otherwise H-saturated Si(110), reaction Si2H6(g) → Si2H5* + H* (dissociative adsorption) at two top atoms that surface each other across a trough (bare Si and bare Si), cell cross-section 1.25 nm² parallel to the surface by transition-state theory on rev-vdW-DF2//r2SCAN+rVV10 (remark: r2SCAN+rVV10 missed its lab check on barriers; a barrierless path may exist) → lg(r/s⁻¹) per free surface site, gas → TS, 1 Torr, 400 °C 4.2, lg(r/s⁻¹) per free surface site, gas → TS, 1 Torr, 600 °C 3.9, lg(r/s⁻¹) per free surface site, gas → TS, 1 Torr, 800 °C 3.8, lg(r/s⁻¹) per free surface site, gas → TS, 1 Torr, 1000 °C 3.7
SiO<sub>2</sub>(101) (α-cristobalite) with 4.9 F nm⁻², etch step F2(g) → 2 F (near the surface, with no covalent bond to it), with none of the surface's bonds parted, where F isn't free, but shares its unpaired electron with O, 2.0 Å away (the first reaction of F2 near the Si-O back bond of (*O)SiF3; once the site has reacted with 2 HF), simulation cell with a 1.63 nm² cross-section parallel to the surface by transition-state theory on RPBE//r2SCAN+rVV10 (remark: r2SCAN+rVV10 missed its lab check on barriers; a spin crossing wasn't calculated; another bond may react more easily; its electronic state is in doubt) → log10 of the pseudo-first-order rate constant in s⁻¹ per free site, from the gas at 1 Torr and 25 °C -21.9, log10 of the pseudo-first-order rate constant in s⁻¹ per free site, from the gas at 1 Torr and 250 °C -11.2, log10 of the pseudo-first-order rate constant in s⁻¹ per free site, from the gas at 1 Torr and 600 °C -5.3